DFT results

formula, space group, case, method, remark, result
zinc-blende CdS, F-43m, "interstitial Ni, with the pure elements as reservoirs", rev-vdW-DF2 with HSE06 band edges, a lower state may be missing; not checked against measurements, formation energy ΔEf with the Fermi level at the center of the bandgap 1.30 eV; equilibrium charge state for a mid-gap Fermi level 1 e
rhombohedral BaTiO3, R3m, "Nb on Ba's site, with the pure elements as reservoirs", HSE06, a hybrid suits this metal reservoir poorly; not checked against measurements, formation energy ΔEf with the Fermi level at the center of the bandgap 1.29 eV; equilibrium charge state for a mid-gap Fermi level 3 e; defect formation energy at the valence band maximum (q = +3) -4.95 eV; defect formation energy at the valence band maximum (q = +2) -2.40 eV; defect formation energy at the valence band maximum (q = +1) 1.18 eV
Si2CN4, Aea2, "Ru_i center, each chemical potential set to the energy per atom of the pure element", rev-vdW-DF2 with HSE06 band edges, a lower state may be missing; not checked against measurements, formation energy ΔEf with the Fermi level at the center of the bandgap 3.41 eV; equilibrium charge state for a mid-gap Fermi level 0.00 e
rocksalt PbSe, Fm-3m, "P_Pb center, each chemical potential set to the energy per atom of the pure element", HSE06, not checked against measurements, formation energy ΔEf with the Fermi level at the center of the bandgap 2.02 eV; equilibrium charge state for a mid-gap Fermi level 1 e; defect formation energy at the valence band maximum (q = +1) 1.66 eV
Al4Sb3As, P-43m, "F_As center, ordered structure, atoms exchanged with the bulk elements", rev-vdW-DF2 with HSE06 band edges, not checked against measurements, formation energy ΔEf with the Fermi level at the center of the bandgap -1.43 eV; equilibrium charge state for a mid-gap Fermi level 0.00 e
MgZn7Se8, F-43m, "Er_Mg center, ordered structure, atoms exchanged with the bulk elements", HSE06, the guest's 4f shell is frozen; not checked against measurements, formation energy ΔEf with the Fermi level at the center of the bandgap -0.75 eV; equilibrium charge state for a mid-gap Fermi level 1 e; defect formation energy at the valence band maximum (q = +1) -2.00 eV
InAl3As4, P-43m, "I_As center, ordered structure, atoms exchanged with the bulk elements", r²SCAN with HSE06 band edges, not converged with the cell's size; not checked against measurements, formation energy ΔEf with the Fermi level at the center of the bandgap 1.92 eV; equilibrium charge state for a mid-gap Fermi level 2 e
rhombohedral Bi2Te3, R-3m, "Zr on Bi's site, with the pure elements as reservoirs", r²SCAN+rVV10 with HSE06 band edges, not checked against measurements, formation energy ΔEf with the Fermi level at the center of the bandgap -1.97 eV; equilibrium charge state for a mid-gap Fermi level 1 e
Dy2O3, Ia-3, "Cr_Dy center, site 8a, first shell 6 × O at 2.28 Å on average, μi = μi(elemental)", rev-vdW-DF2 with HSE06 band edges, the guest's 4f shell is frozen; not checked against measurements, formation energy ΔEf with the Fermi level at the center of the bandgap 4.82 eV; equilibrium charge state for a mid-gap Fermi level 0.00 e
ZrSiO4, I41/amd, "Ge_Zr center, each chemical potential set to the energy per atom of the pure element", HSE06, a hybrid suits this metal reservoir poorly; not checked against measurements, formation energy ΔEf with the Fermi level at the center of the bandgap 8.93 eV; equilibrium charge state for a mid-gap Fermi level 0.00 e; defect formation energy at the valence band maximum (q = +2) 7.55 eV; defect formation energy at the valence band maximum (q = 0) 8.93 eV; defect formation energy at the valence band maximum (q = -2) 16.45 eV
MgZn3Se4, P-43m, "Ca_Zn center, ordered structure, atoms exchanged with the bulk elements", HSE06, not checked against measurements, formation energy ΔEf with the Fermi level at the center of the bandgap -1.54 eV; equilibrium charge state for a mid-gap Fermi level 0.00 e; defect formation energy at the valence band maximum (q = 0) -1.54 eV